body-centered tetragonal zinc oxide, (110) face, film thickness 5.9 Å | r2SCAN | electron affinity (EA): 4.6 eV [expt.: ZnO (phase not stated): electron affinity 4.1 eV (from conduction band level)]
B2NAs (C2/m), (010) surface, 6.5 Å film | r2SCAN+rVV10 | electron affinity (EA): 4.9 eV
Ga2AlP2As (No. 156), (11-20) face, film thickness 7.8 Å | PBE | electron affinity (EA): 4.1 eV
gallium(II) sulfide, neutral point defect V(Ga) in a sheet, cell size N_atoms = 36 | PBE (remark: doubtful) | electron affinity (EA): 6.0 eV